## amorphous SiO2 surface with 4.1 fluorine atoms per square nanometer, etch step (*O)SiF3 + H2O(g) → *OH + SiF3(OH)(g) (H2O breaking the last Si-O back bond; once the site has reacted with 2 HF), initial coordination shell of the reacting Si: 3 F at 1.56, 1.57 and 1.57 Å plus 1 O at 1.60 Å, scissile bond 1.60 Å, supercell area 1.45 nm²
HSE06-D3(BJ)//r²SCAN+rVV10 with a CCSD(T) cluster correction results
remark: not checked against measurements; one patch of a glass that a learned potential made; one site of one small amorphous model; the surface is metastable, as it has a lower form
reactant adsorption energy (negative if bound): -0.55 eV
relative energy of the separated products (separated reactants = 0): 0.38 eV
reaction energy from separated reactants to adsorbed products: -0.21 eV
energy required to desorb the volatile reaction product: 0.58 eV